Relaxed structures from a DFT study of N on O's site near the interface of amorphous Al2O3 on amorphous In3GaZn2O8

They can include metastable forms and reference structures, such as a clean host or a free molecule. Learned potentials proposed many of the starting structures, and made any amorphous part.

A periodic cell (Al52Ga10In30NO157Zn20, charge +3), relaxed in r2SCAN:
270
Lattice="11 0 0 0 11 0 0 0 26.1985" pbc="T T T"
O 0.301 10.073 0.238
In 8.261 3.387 0.344
O 7.524 9.391 0.301
In 2.557 3.817 0.546
Zn 6.781 0.153 0.689
Zn 3.495 0.427 0.71
O 5.578 7.12 0.665
O 9.152 5.117 0.919
Ga 5.758 5.228 1.06
In -0.001 6.05 1.087
In 3.485 7.436 1.084
In 9.399 9.083 1.072
O 5.966 3.154 1.208
O 1.317 7.71 1.202
O 3.869 5.224 1.412
Zn 10.997 2.644 1.602
O 3.233 9.757 1.675
O 3.24 2.169 1.842
O 9.155 2.245 1.868
Zn 1.328 9.659 1.946
O 0.894 4.306 2.247
O 5.876 0.13 2.394
O 9.657 7.355 2.412
O 0.836 0.921 2.513
Zn 8.504 5.618 2.659
O 8.935 10.364 2.721
O 6.585 5.681 2.784
In 5.248 2.116 2.861
O 3.815 7.334 3.159
Ga 10.404 0.195 3.437
Ga 2.323 1.641 3.388
Zn 4.082 5.322 3.4
In 4.278 9.573 3.457
Zn 8.769 2.7 3.672
O 0.293 9.498 3.703
In 7.264 10.665 4.014
O 3.709 0.622 4.115
O 7.032 1.872 4.15
O 9.398 4.531 4.07
Ga 10.135 7.949 4.095
O 4.727 3.691 4.231
O 6.088 8.977 4.17
In 0.609 4.611 4.314
In 6.571 6.992 4.527
Zn 2.413 7.28 4.557
O 9.97 1.408 4.713
O 1.749 2.748 4.733
O 2.603 5.379 4.813
O 0.442 6.896 4.87
O 8.559 7.828 5.041
O 3.127 8.979 5.2
Zn 1.279 9.668 5.43
In 6.258 3.091 5.659
O 6.978 5.117 5.692
Zn 3.687 0.54 6.102
In 3.237 3.95 6.118
O 7.66 10.573 6.107
In 8.96 4.752 6.194
O 5.216 6.947 6.159
Zn 1.075 1.895 6.343
O 0.017 4.429 6.366
O 4.525 2.287 6.528
O 10.538 9.75 6.48
O 1.85 0.087 6.587
In 9.18 0.928 6.584
O 8.111 2.847 6.737
Zn 0.208 6.264 6.933
In 4.351 8.51 7.052
In 8.794 8.631 7.068
O 2.004 8.113 7.202
Zn 5.952 5.627 7.341
O 9.342 6.529 7.449
O 4.564 10.499 7.496
O 2.094 2.999 7.652
O 10.879 1.305 7.783
N 1.667 7.111 7.854
O 4.305 4.712 7.987
Ga 0.52 10.464 7.997
In 6.523 10.838 8.119
O 7.032 8.699 8.209
O 8.381 0.692 8.526
In 3.987 2.604 8.658
O 5.972 1.828 8.821
In 7.803 2.849 8.93
O 6.932 4.924 8.889
O 9.991 9.431 8.991
In 0.427 3.031 9.114
O 4.122 8.183 9.149
O 9.562 3.982 9.226
Zn 8.731 5.757 9.202
O 1.6 10.013 9.449
Zn 2.423 7.3 9.706
In 3.79 10.168 9.814
O 3.242 1.176 9.983
In 5 5.176 10.062
O 5.955 10.384 10.221
In 9.283 0.146 10.321
In 6.764 8.394 10.296
O 1.899 3.745 10.376
Ga 10.328 8.229 10.389
O 10.77 1.547 10.543
O 8.693 7.255 10.453
O 0.697 7.043 10.603
Zn 1.418 0.541 10.674
O 4.688 3.252 10.683
Zn 5.93 1.58 10.881
O 7.926 1.77 10.914
O 3.329 6.214 11.026
O 6.103 6.555 11.135
Ga 3.066 2.722 11.561
O 9.933 9.6 11.643
In 1.49 5.284 11.857
O 3.635 9.503 11.919
In 9.209 2.837 12.105
Zn 8.044 6.328 12.136
O 2.1 1.286 12.315
In 4.509 7.483 12.255
O 10.794 4.064 12.392
O 6.275 8.705 12.507
O 7.918 4.502 12.555
O 5.205 1.284 12.66
Zn 5.391 10.404 12.777
O 2.912 4.034 12.85
O 10.029 1.311 13.349
Ga 9.925 8.984 13.379
O 8.662 7.599 13.479
Ga 0.862 1.411 13.632
In 2.432 9.422 13.629
O 0.61 8.339 13.742
O 0.949 5.653 14.01
O 3.452 7.523 13.966
Al 10.957 4.238 14.138
Ga 5.858 2.072 14.167
O 5.669 3.91 14.227
O 7.705 2.395 14.347
Al 7.498 4.226 14.259
Zn 3.827 4.486 14.376
In 7.097 8.516 14.55
O 6.243 10.417 14.628
O 1.298 10.902 14.562
O 0.887 2.872 14.732
O 9.358 9.914 14.871
O 9.41 4.509 14.959
Al 0.719 7.065 14.964
In 9.107 1.062 15.254
O 7.251 5.702 15.33
O 3.049 9.361 15.692
Al 3.631 7.624 15.839
O 5.21 1.575 15.878
O 4.023 5.758 15.891
Al 8.935 5.946 15.945
O 10.17 7.229 15.852
O 5.598 7.675 15.905
O 1.906 6.884 16.212
Al 6.064 0.045 16.251
O 2.964 3.517 16.269
Al 9.723 8.927 16.345
Al 1.8 10.488 16.262
Al 5.744 5.839 16.375
Al 1.189 2.634 16.506
O 8.034 8.444 16.617
O 10.348 2.048 16.703
Al 2.345 5.185 16.682
O 7.74 0.39 16.765
O 2.016 1.12 16.847
Al 4.498 2.857 16.928
O 0.259 9.685 16.925
O 0.593 4.311 17.035
O 5.7 4.162 17.198
Al 9.734 3.558 17.424
O 5.45 9.839 17.38
O 8.841 5.131 17.511
Al 6.492 8.268 17.476
O 7.992 2.856 17.827
O 3.833 7.738 17.851
O 6.575 6.399 17.951
Al 7.218 4.432 18.105
O 2.549 10.233 18.192
Al 7.847 1.199 18.337
Al 4.05 9.392 18.341
O 4.156 2.001 18.413
O 2.505 5.294 18.434
Al 2.49 1.111 18.674
Al 0.789 9.588 18.657
O 1.369 2.554 18.767
Al 2.674 6.953 18.929
Al 1.067 4.361 19.068
O 6.412 0.587 19.188
O 10.137 3.476 19.212
O 1.283 7.979 19.169
O 6.769 8.549 19.238
O 9.267 0.849 19.345
O 10.098 9.066 19.255
O 0.737 0.181 19.532
Al 10.827 1.824 19.507
O 10.991 5.727 19.491
Al 7.16 6.818 19.673
Al 4.998 1.537 19.927
O 7.441 4.728 19.864
Al 10.614 7.423 19.919
Al 9.373 5.032 19.985
O 8.867 6.802 20.036
O 4.476 9.363 20.143
Al 9.408 10.321 20.248
Al 6.322 9.991 20.293
O 3.29 0.874 20.375
O 3.387 6.78 20.53
O 5.816 2.845 20.921
O 1.825 4.277 20.854
O 5.883 6.404 20.862
O 7.911 10.19 21.086
O 0.384 1.873 21.247
Al 6.059 4.652 21.278
Al 4.766 7.769 21.279
Al 0.884 0.16 21.412
O 5.489 0.361 21.408
Al 3.725 10.485 21.473
Al 2.899 5.482 21.605
O 0.085 7.413 21.645
O 2.02 9.813 21.56
O 9.707 4.661 21.698
O 10.351 10.371 21.723
Al 1.359 3.052 22.026
O 6.099 8.774 21.99
Al 6.379 1.705 22.224
O 4.318 4.581 22.202
Al 1.652 8.121 22.384
Al 0.09 5.72 22.53
O 8.074 2.13 22.626
O 3.571 8.235 22.591
Al 7.521 9.498 22.656
O 7.102 4.765 22.806
O 1.858 6.277 22.779
Al 8.659 3.859 22.863
O 2.733 2.361 22.96
O 0.618 3.992 23.253
O 3.881 10.867 23.317
Al 10.426 9.981 23.422
O 0.902 0.398 23.451
Al 4.091 3.372 23.475
O 8.956 8.84 23.483
O 6.998 10.973 23.641
O 5.54 2.35 23.67
Al 2.546 0.837 23.863
O 0.707 8.784 23.88
O 10.059 5.874 23.976
Al 8.332 1.258 24.197
Al 6.517 5.675 24.232
O 4.986 6.404 24.162
Al 4.096 7.86 24.207
Al 5.327 10.742 24.329
Al 9.257 7.329 24.422
O 9.204 3.373 24.515
O 9.73 0.249 24.589
Al 10.908 3.964 24.83
O 7.555 7.02 24.84
O 5.334 9.049 24.846
O 3.976 3.39 25.261
Al 0.391 0.682 25.359
O 2.777 8.029 25.368
O 2.208 0.751 25.556
Al 5.635 2.598 25.585
O 6.531 4.501 25.574
Al 1.004 8.434 25.623
O 7.392 1.704 25.656
O 5.1 0.744 25.803
O 1.031 4.938 25.835
Al 6.519 8.127 25.8
O 0.219 2.411 25.861
O 10.241 7.739 25.857

A periodic cell (Al52Ga10In30NO157Zn20, charge +4, net moment 1 μB), relaxed in r2SCAN:
270
Lattice="11 0 0 0 11 0 0 0 26.1985" pbc="T T T"
O 0.42 10.189 0.195
O 7.573 9.406 0.29
In 8.338 3.497 0.36
In 2.551 3.578 0.517
O 5.636 7.08 0.636
Zn 6.833 0.133 0.737
Zn 3.626 0.299 0.711
Ga 5.709 5.156 0.954
O 9.218 5.252 1.047
In 9.492 9.359 1.042
O 6.06 3.145 1.101
In 3.537 7.406 1.118
O 1.393 7.893 1.205
O 3.833 5.135 1.318
In 0.009 6.301 1.251
Zn 0.053 2.222 1.544
O 3.416 9.627 1.711
O 9.225 2.369 1.847
O 3.513 1.904 1.877
Zn 1.465 9.812 1.943
Zn 8.159 6.269 2.25
O 1.416 3.367 2.395
O 9.472 7.652 2.383
O 5.965 0.009 2.523
O 0.913 0.643 2.663
In 5.542 2.056 2.741
O 6.529 5.536 2.705
O 9.007 10.527 2.732
Zn 4.006 4.879 3.239
O 4.082 7.131 3.19
Ga 2.35 1.768 3.363
O 0.68 6.464 3.499
In 4.515 9.524 3.475
Ga 10.457 0.001 3.735
Zn 9.038 2.723 3.705
O 0.363 9.329 3.911
O 7.325 1.923 4.039
Ga 10.377 7.71 4.013
O 4.851 3.408 4.098
In 0.822 4.417 4.12
O 6.324 8.778 4.193
In 7.369 10.632 4.225
O 3.315 0.326 4.303
In 5.928 6.735 4.42
O 9.812 4.301 4.5
Zn 2.482 7.076 4.462
O 2.754 5.162 4.692
O 10.229 1.408 4.865
O 1.803 2.658 4.96
Zn 1.9 9.971 4.973
O 3.312 8.733 5.123
O 9.191 7.228 5.321
In 6.304 2.905 5.617
O 6.837 5.088 5.671
O 8.834 10.118 5.761
O 6.252 0.476 5.95
Zn 4.229 0.67 6.009
In 8.893 5.161 6.104
O 5.009 6.858 6.308
Zn 1.123 1.545 6.371
In 2.94 4.086 6.434
N 1.492 6.889 6.468
In 9.092 1.034 6.592
O 4.425 2.54 6.605
O 1.431 10.633 6.632
O 8.176 2.981 6.799
O 1.128 5.628 6.836
In 8.794 8.402 7.039
In 3.992 8.411 7.124
Zn 5.774 5.479 7.355
O 1.939 7.588 7.536
O 4.225 10.455 7.635
O 1.935 2.745 7.778
O 9.464 6.235 7.834
O 10.783 1.131 7.892
In 6.336 10.783 7.984
O 7.028 8.725 8.13
O 4.077 4.731 8.193
Ga 0.56 10.352 8.177
O 8.221 0.614 8.471
O 10.061 9.272 8.6
In 3.9 2.567 8.731
Zn 0.294 5.819 8.684
O 5.833 1.733 8.836
In 7.608 2.818 8.881
O 6.727 4.844 8.937
In 0.261 2.829 9.176
O 4.134 8.176 9.274
Zn 8.475 5.58 9.404
O 1.587 9.918 9.65
O 9.324 3.765 9.653
O 1.218 4.522 9.791
Zn 2.332 7.538 9.752
In 3.76 10.215 9.835
O 3.147 1.217 10.192
In 4.824 5.17 10.16
O 0.505 7.092 10.222
Ga 10.115 8.235 10.197
In 6.548 8.36 10.19
O 5.901 10.388 10.203
In 9.127 0.192 10.281
O 8.501 7.293 10.386
O 10.755 1.416 10.631
O 4.652 3.21 10.713
Zn 5.923 1.45 10.843
Zn 1.378 0.427 10.888
O 7.833 1.691 10.972
O 3.165 6.284 11.086
O 5.974 6.557 11.171
O 9.826 9.598 11.455
In 1.512 5.13 11.793
Ga 3.468 2.294 11.939
In 9.177 2.937 11.935
O 3.587 9.571 11.96
Zn 7.879 6.409 12.137
In 4.412 7.526 12.304
O 10.885 3.921 12.366
O 2.107 1.087 12.527
O 7.883 4.549 12.482
O 6.186 8.722 12.525
O 5.031 1.348 12.679
O 2.915 3.845 12.766
Zn 5.281 10.402 12.842
O 9.954 1.402 13.331
Ga 9.877 9.011 13.263
O 8.602 7.664 13.4
O 0.571 8.357 13.581
Ga 0.757 1.41 13.713
In 2.35 9.54 13.659
O 0.976 5.635 13.905
O 3.331 7.597 13.983
O 5.604 3.941 14.14
Al 10.958 4.225 14.096
Ga 5.827 2.109 14.215
Al 7.465 4.259 14.19
O 7.641 2.44 14.354
Zn 3.736 4.458 14.37
In 7.083 8.597 14.532
O 6.22 10.533 14.602
O 1.115 10.893 14.671
O 0.905 2.901 14.75
O 9.394 4.558 14.822
Al 0.736 7.08 14.829
O 9.332 9.936 14.78
In 9.07 1.112 15.233
O 7.23 5.73 15.263
O 10.167 7.254 15.712
O 3.023 9.432 15.694
O 4.004 5.802 15.848
Al 8.938 5.959 15.849
Al 3.591 7.672 15.835
O 5.171 1.619 15.902
O 5.59 7.724 15.878
O 1.859 6.908 16.153
Al 6.052 0.098 16.267
O 2.962 3.567 16.257
Al 5.736 5.885 16.333
Al 9.741 8.945 16.255
Al 1.762 10.52 16.323
Al 1.175 2.666 16.527
O 8.046 8.495 16.566
O 10.331 2.097 16.688
Al 2.314 5.234 16.68
O 7.737 0.437 16.752
O 2.015 1.162 16.875
Al 4.489 2.92 16.955
O 0.591 4.343 17.046
O 0.225 9.693 16.965
O 5.713 4.212 17.166
O 8.848 5.155 17.415
O 5.452 9.864 17.364
Al 9.741 3.591 17.463
Al 6.517 8.3 17.454
O 8 2.895 17.847
O 3.809 7.775 17.821
O 6.601 6.438 17.919
Al 7.242 4.489 18.073
O 2.544 10.263 18.203
Al 7.875 1.233 18.337
Al 4.054 9.422 18.336
O 4.168 2.061 18.437
O 2.508 5.335 18.429
Al 2.502 1.15 18.704
Al 0.787 9.615 18.698
O 1.381 2.6 18.795
Al 2.693 6.987 18.943
Al 1.087 4.404 19.102
O 6.435 0.605 19.165
O 10.143 3.52 19.249
O 1.306 8.006 19.194
O 6.816 8.581 19.212
O 10.133 9.098 19.332
O 9.294 0.899 19.358
O 0.005 5.76 19.521
O 0.76 0.229 19.568
Al 10.851 1.875 19.559
Al 7.206 6.852 19.658
O 7.495 4.776 19.84
Al 5.04 1.562 19.93
Al 10.646 7.456 19.966
Al 9.408 5.065 20.071
O 8.898 6.836 20.096
O 4.518 9.384 20.128
Al 6.37 10.015 20.28
Al 9.462 10.384 20.278
O 3.339 0.889 20.381
O 3.438 6.806 20.523
O 5.929 6.425 20.841
O 5.908 2.864 20.905
O 1.844 4.331 20.892
O 7.956 10.224 21.085
O 0.425 1.936 21.292
Al 6.126 4.677 21.26
Al 4.819 7.79 21.266
O 5.553 0.387 21.403
Al 0.942 0.217 21.458
Al 3.777 10.493 21.474
Al 2.969 5.51 21.61
O 2.064 9.846 21.561
O 0.154 7.437 21.682
O 9.787 4.694 21.786
O 10.396 10.443 21.759
O 6.16 8.784 21.959
Al 1.402 3.108 22.089
Al 6.459 1.729 22.207
O 4.39 4.591 22.173
Al 1.728 8.166 22.391
Al 0.201 5.77 22.584
O 3.644 8.285 22.583
Al 7.59 9.473 22.631
O 8.153 2.131 22.705
O 7.178 4.776 22.781
O 1.967 6.332 22.798
O 2.82 2.398 22.938
Al 8.725 3.856 22.927
O 3.969 10.88 23.309
O 1.02 0.459 23.449
O 0.755 4.074 23.359
Al 10.473 9.969 23.427
Al 4.176 3.399 23.466
O 9.025 8.831 23.471
O 7.071 10.921 23.649
O 5.617 2.355 23.653
Al 2.674 0.888 23.86
O 0.792 8.835 23.887
O 10.269 5.969 24.09
O 5.053 6.397 24.105
Al 8.352 1.153 24.219
Al 6.596 5.7 24.195
Al 4.144 7.838 24.197
Al 5.403 10.698 24.32
Al 9.35 7.372 24.484
O 9.817 0.249 24.582
O 9.292 3.568 24.598
O 7.637 7.027 24.841
O 5.389 9.016 24.836
Al 10.973 4.169 24.918
Al 0.519 0.726 25.274
O 4.046 3.353 25.252
O 2.843 8.001 25.371
Al 5.733 2.557 25.541
O 6.599 4.525 25.522
O 2.356 0.784 25.558
Al 1.094 8.512 25.633
O 7.503 1.715 25.668
O 5.224 0.697 25.798
O 0.39 2.442 25.816
Al 6.58 8.123 25.798
O 10.295 7.88 25.905
O 0.999 4.966 26.166

A periodic cell (Al52Ga10In30NO157Zn20, charge +3, net moment 2 μB), relaxed in r2SCAN:
270
Lattice="11 0 0 0 11 0 0 0 26.1985" pbc="T T T"
O 0.316 10.059 0.235
O 7.548 9.385 0.276
In 8.259 3.351 0.372
In 2.572 3.796 0.555
Zn 6.804 0.138 0.674
Zn 3.509 0.404 0.716
O 5.595 7.129 0.657
O 9.2 5.058 0.92
Ga 5.788 5.237 1.035
In 9.419 9.069 1.039
In 0.029 6.035 1.081
In 3.505 7.434 1.09
O 6.01 3.124 1.191
O 1.335 7.705 1.202
O 3.899 5.217 1.378
Zn 0.001 2.632 1.603
O 3.256 9.735 1.695
O 3.268 2.143 1.85
O 9.165 2.198 1.892
Zn 1.347 9.662 1.948
O 0.921 4.271 2.235
O 5.92 0.086 2.391
O 9.667 7.338 2.362
O 0.859 0.917 2.501
Zn 8.552 5.569 2.663
O 6.631 5.672 2.75
O 8.966 10.329 2.706
In 5.301 2.058 2.833
O 3.884 7.311 3.159
Ga 10.416 0.207 3.408
Ga 2.346 1.631 3.401
Zn 4.143 5.253 3.353
In 4.287 9.522 3.494
Zn 8.766 2.667 3.696
O 0.31 9.52 3.718
Ga 10.172 7.955 4.026
In 7.315 10.615 4.019
O 3.692 0.55 4.122
O 4.805 3.628 4.136
O 9.413 4.479 4.084
O 7.06 1.791 4.213
O 6.1 8.973 4.242
In 0.613 4.574 4.308
In 6.63 6.963 4.503
Zn 2.497 7.169 4.574
O 9.986 1.368 4.733
O 2.654 5.257 4.685
O 0.504 6.876 4.708
O 1.724 2.679 4.776
O 8.612 7.802 4.99
O 3.149 8.858 5.275
Zn 1.343 9.564 5.415
In 6.22 3.114 5.626
O 7.043 5.089 5.672
Zn 3.708 0.525 6.1
O 7.872 10.466 6.107
In 3.119 4.01 6.216
O 5.359 6.932 6.164
In 9.027 4.749 6.252
Zn 1.119 1.725 6.357
O 0.093 4.64 6.361
O 4.462 2.319 6.497
In 9.118 1.052 6.606
O 1.89 10.943 6.628
Zn 0.113 6.666 6.728
O 10.896 9.015 6.652
O 8.059 2.878 6.75
In 4.395 8.45 7.03
In 8.752 8.616 7.038
O 2.706 6.697 7.086
Zn 6.009 5.589 7.337
O 4.643 10.47 7.423
O 9.281 6.566 7.466
O 10.87 1.075 7.72
O 2.025 2.929 7.673
N 1.738 6.855 7.859
O 4.334 4.634 7.972
Ga 0.524 10.242 8.011
O 6.995 8.693 8.215
In 6.533 10.816 8.174
O 8.329 0.769 8.538
In 3.968 2.553 8.637
O 5.927 1.803 8.874
O 6.898 4.928 8.93
In 7.731 2.896 8.954
O 9.889 9.488 9.003
In 0.396 3.033 9.095
O 9.543 3.983 9.056
O 4.038 8.207 9.092
Zn 8.713 5.762 9.191
O 1.589 9.816 9.506
Zn 2.212 7.628 9.748
In 3.824 10.16 9.804
O 3.165 1.098 9.863
In 4.803 5.224 10.015
In 9.259 0.203 10.316
In 6.708 8.351 10.294
O 5.96 10.353 10.259
O 1.822 3.822 10.368
Ga 10.197 8.265 10.403
O 10.813 1.514 10.472
O 8.604 7.243 10.464
Zn 1.432 0.499 10.632
O 4.574 3.267 10.671
O 0.556 7.099 10.654
Zn 5.884 1.654 10.911
O 7.902 1.827 10.926
O 3.184 6.341 10.956
O 5.985 6.531 11.102
Ga 2.952 2.854 11.571
O 9.819 9.631 11.654
In 1.377 5.387 11.813
O 3.616 9.515 11.917
In 9.084 2.846 12.246
Zn 7.986 6.353 12.158
In 4.434 7.464 12.248
O 2.088 1.354 12.266
O 10.722 4.044 12.377
O 6.232 8.645 12.532
O 7.83 4.542 12.592
O 5.226 1.264 12.668
O 2.864 4.183 12.832
Zn 5.407 10.38 12.753
O 10.02 1.288 13.345
Ga 9.892 9.008 13.384
O 8.646 7.606 13.5
Ga 0.853 1.441 13.598
In 2.428 9.441 13.638
O 0.586 8.396 13.762
O 0.848 5.713 13.953
O 3.416 7.532 13.979
Al 10.921 4.265 14.114
Ga 5.85 2.052 14.179
O 7.711 2.407 14.309
O 5.631 3.885 14.274
Al 7.443 4.25 14.295
Zn 3.798 4.501 14.381
O 1.33 10.957 14.55
In 7.063 8.503 14.56
O 6.242 10.422 14.629
O 0.877 2.907 14.7
O 9.348 9.928 14.889
O 9.381 4.518 14.964
Al 0.691 7.096 14.957
In 9.106 1.058 15.261
O 7.223 5.717 15.355
O 3.03 9.37 15.702
Al 3.606 7.63 15.848
O 5.212 1.571 15.891
O 4.006 5.767 15.906
O 10.154 7.244 15.866
O 5.574 7.683 15.922
Al 8.919 5.963 15.952
O 1.882 6.875 16.197
Al 6.063 0.039 16.258
O 2.958 3.524 16.254
Al 1.791 10.512 16.26
Al 5.718 5.852 16.404
Al 9.709 8.94 16.359
Al 1.179 2.647 16.471
O 8.018 8.449 16.621
O 10.346 2.065 16.679
Al 2.33 5.19 16.69
O 7.738 0.397 16.768
O 2.003 1.142 16.852
Al 4.492 2.863 16.928
O 0.252 9.705 16.923
O 0.592 4.312 17.03
O 5.689 4.17 17.212
Al 9.734 3.569 17.419
O 5.441 9.842 17.388
O 8.835 5.141 17.516
Al 6.482 8.273 17.488
O 7.99 2.863 17.815
O 3.809 7.745 17.853
O 6.564 6.405 17.965
Al 7.214 4.436 18.109
O 2.541 10.252 18.192
Al 7.843 1.209 18.339
Al 4.036 9.398 18.345
O 4.149 2.012 18.415
O 2.5 5.297 18.439
Al 2.485 1.126 18.679
Al 0.785 9.598 18.656
O 1.367 2.561 18.795
Al 2.665 6.955 18.941
Al 1.066 4.362 19.079
O 6.409 0.595 19.183
O 10.132 3.48 19.206
O 1.28 7.988 19.172
O 6.767 8.552 19.245
O 10.092 9.069 19.248
O 9.266 0.859 19.342
O 0.727 0.183 19.54
Al 10.825 1.832 19.52
O 10.989 5.732 19.482
Al 7.159 6.822 19.683
Al 4.996 1.543 19.93
O 7.442 4.729 19.866
Al 10.613 7.427 19.921
Al 9.373 5.036 19.98
O 8.867 6.806 20.042
O 4.471 9.363 20.142
Al 9.414 10.33 20.244
Al 6.322 9.995 20.294
O 3.288 0.879 20.378
O 3.385 6.78 20.537
O 5.821 2.842 20.925
O 1.821 4.286 20.867
O 5.884 6.402 20.869
O 7.915 10.198 21.078
O 0.38 1.873 21.26
Al 6.065 4.647 21.282
Al 4.769 7.772 21.281
Al 0.887 0.16 21.42
O 5.488 0.36 21.401
Al 3.726 10.488 21.471
Al 2.905 5.482 21.618
O 0.093 7.406 21.645
O 2.024 9.811 21.559
O 9.722 4.656 21.685
O 10.354 10.367 21.723
Al 1.365 3.048 22.032
O 6.106 8.78 21.983
Al 6.396 1.691 22.225
O 4.324 4.577 22.207
Al 1.659 8.118 22.385
Al 0.097 5.708 22.53
O 8.09 2.136 22.603
O 3.577 8.232 22.593
Al 7.529 9.507 22.65
O 7.115 4.764 22.803
O 1.861 6.274 22.791
Al 8.675 3.863 22.859
O 2.741 2.36 22.963
O 0.617 3.982 23.259
O 3.891 10.866 23.314
O 0.915 0.395 23.45
Al 10.43 9.973 23.421
Al 4.104 3.364 23.478
O 8.961 8.834 23.477
O 7.008 10.99 23.619
O 5.554 2.344 23.668
Al 2.558 0.834 23.866
O 0.719 8.782 23.877
O 10.038 5.845 23.962
Al 8.374 1.295 24.188
Al 6.53 5.672 24.228
O 5 6.404 24.157
Al 4.11 7.86 24.206
Al 5.343 10.745 24.318
Al 9.267 7.318 24.409
O 9.208 3.325 24.507
O 9.742 0.242 24.586
Al 10.911 3.936 24.839
O 7.568 7.015 24.836
O 5.353 9.05 24.831
O 3.99 3.372 25.264
Al 0.404 0.667 25.359
O 2.796 8.029 25.37
O 2.221 0.737 25.56
O 7.408 1.687 25.646
Al 5.649 2.58 25.58
O 6.55 4.502 25.57
Al 1.024 8.424 25.618
O 5.112 0.731 25.802
O 1.046 4.916 25.827
O 10.267 7.718 25.834
Al 6.533 8.126 25.786
O 0.222 2.39 25.863
